Q: What does r²SCAN + SOC give for MnLi2S3 [C2/m]?
A: The orbital moments (spins along b, Mn) is 0.001 μB and the orbital moments (spins along [0.15 0 1], Mn) is 0.002 μB.

Q: What does r²SCAN + SOC give for Zr3CoIr2Al3 [P-62m]?
A: The orbital moments (spins along c, Co) is 0.036 μB.

Q: What does r²SCAN + SOC give for CaFeIr [Imma]?
A: The orbital moments (spins along [0 −0.95 1], Ca) is 0.000 μB, the orbital moments (spins along [0 −0.95 1], Fe) is 0.090 μB, the orbital moments (spins along [0 −0.95 1], Ir) is 0.036 μB, the orbital moments (spins along a, Ca) is -0.003 μB and the orbital moments (spins along a, Ir) is 0.007 μB.

Task: estimate the r²SCAN + SOC result for CrNiK2Se4 [Fddd].
Answer: orbital moments (spins along b, Cr) 0.022 μB, orbital moments (spins along b, Se) 0.010 μB, orbital moments (spins along c, Cr) 0.025 μB and orbital moments (spins along c, Se) 0.010 μB

Task: estimate the r²SCAN + SOC result for TiCrMg2N4 [P2/m].
Answer: orbital moments (spins along [0.19 0 1], Cr) -0.031 μB

Q: What does r²SCAN + SOC give for MnMo5 [Cmmm]?
A: The orbital moments (spins along a, Mn) is 0.027 μB and the orbital moments (spins along b, Mn) is 0.022 μB.

Task: estimate the r²SCAN + SOC result for Cu4PtPd15 [P4/mmm].
Answer: orbital moments (spins along c, Pt) 0.088 μB and orbital moments (spins along a, Pt) 0.180 μB

Task: estimate the r²SCAN + SOC result for Pt3Rh3V2 [Pmmm].
Answer: orbital moments (spins along a, V) -0.011 μB

Q: What does r²SCAN + SOC give for FePd2 [I4/mmm]?
A: The orbital moments (spins along c, Fe) is 0.057 μB, the orbital moments (spins along c, Pd) is 0.029 μB, the orbital moments (spins along a, Fe) is 0.052 μB and the orbital moments (spins along a, Pd) is 0.033 μB.

Q: What does r²SCAN + SOC give for Pd3Rh3Fe2 [Pmmm]?
A: The orbital moments (spins along c, Fe) is 0.056 μB and the orbital moments (spins along a, Fe) is 0.060 μB.

Q: What does r²SCAN + SOC give for PtFe2V [P4/mmm]?
A: The orbital moments (spins along c, V) is -0.020 μB, the orbital moments (spins along c, Fe) is 0.054 μB, the orbital moments (spins along a, V) is -0.014 μB and the orbital moments (spins along a, Fe) is 0.059 μB.

Task: estimate the r²SCAN + SOC result for AlCo4Fe3 [P4/mmm].
Answer: orbital moments (spins along c, Al) -0.002 μB and orbital moments (spins along a, Al) -0.002 μB

Task: estimate the r²SCAN + SOC result for Co7Fe [P4/mmm].
Answer: orbital moments (spins along c, Fe) 0.052 μB and orbital moments (spins along a, Fe) 0.051 μB

Task: estimate the r²SCAN + SOC result for V2GdCs3O8 [P-3m1].
Answer: orbital moments (spins along c, Gd) 0.016 μB and orbital moments (spins along a, Gd) 0.016 μB

Q: What does r²SCAN + SOC give for FeCo3 [P2/m]?
A: The orbital moments (spins along b, Fe) is 0.054 μB and the orbital moments (spins along [4 0 −1], Fe) is 0.053 μB.

Task: estimate the r²SCAN + SOC result for V2HfNa3S6 [C2/m].
Answer: orbital moments (spins along [1 0.12 0.90], V) -0.032 μB and orbital moments (spins along [−0.19 1 −0.30], V) -0.026 μB

Task: estimate the r²SCAN + SOC result for RuNi4Cr [C2/m].
Answer: orbital moments (spins along [−0.05 −0.70 1], Cr) 0.007 μB, orbital moments (spins along [−0.05 −0.70 1], Ru) 0.029 μB, orbital moments (spins along [0.83 0.34 1], Cr) 0.006 μB and orbital moments (spins along [0.83 0.34 1], Ru) 0.020 μB

Task: estimate the r²SCAN + SOC result for Al3FeHf2 [R-3m].
Answer: orbital moments (spins along c, Hf) -0.029 μB and orbital moments (spins along a, Hf) -0.034 μB

Q: What does r²SCAN + SOC give for PtRh6Co [C2/m]?
A: The orbital moments (spins along [1 0 0.12], Co) is 0.093 μB and the orbital moments (spins along b, Co) is 0.087 μB.

Q: What does r²SCAN + SOC give for Fe3Mn [P4/mmm]?
A: The orbital moments (spins along c, Mn) is 0.002 μB and the orbital moments (spins along a, Mn) is 0.005 μB.

Q: What does r²SCAN + SOC give for CuPt6Co5 [Cmmm]?
A: The orbital moments (spins along b, Cu) is -0.006 μB and the orbital moments (spins along c, Cu) is 0.000 μB.

Q: What does r²SCAN + SOC give for CaRhIrO6 [P-31c]?
A: The orbital moments (spins along [0.71 0 1], Rh) is 0.047 μB, the orbital moments (spins along [0.71 0 1], Ir) is 0.007 μB, the orbital moments (spins along [0.71 0 1], O) is 0.013 μB, the orbital moments (spins along [120], Ir) is 0.042 μB and the orbital moments (spins along [120], O) is 0.010 μB.

Q: What does r²SCAN + SOC give for Sr2MnPd3Ge4 [P-4m2]?
A: The orbital moments (spins along c, Mn) is 0.007 μB and the orbital moments (spins along a, Mn) is 0.009 μB.

Task: estimate the r²SCAN + SOC result for Ca2MgMn2O8·2H2O [P-1].
Answer: orbital moments (spins along [1 0.20 −0.27], Mn) -0.020 μB and orbital moments (spins along [0.65 1 0.94], Mn) -0.018 μB